Fe3CoPt8 [No. 10] by EAM (force field) (remark: not the ground state) -> bulk modulus 258 GPa
Mo4IrPt3 [No. 25], -2.25% biaxial strain in the (001) plane, other dimensions held by LDA -> average distance from each atom to its closest neighbor 2.647 angstrom, distance from molybdenum to the closest atom in its first coordination shell 2.647 angstrom, longest center-to-vertex distance in the Mo coordination polyhedron 2.791 angstrom
BaTiO3 [Amm2], +0.75% biaxial strain in the (010) plane by PET-OMat-S+D3(BJ) (machine-learned potential) -> elastic strain energy 1.364 meV atom⁻¹, ⟨σ∥⟩ (tension positive) 2.164 GPa
Mo6GaSb [No. 200] by PET-OMAD-S (machine-learned potential) (remark: without LO-TO splitting) -> highest-frequency Γ mode without LO–TO splitting 258 cm⁻¹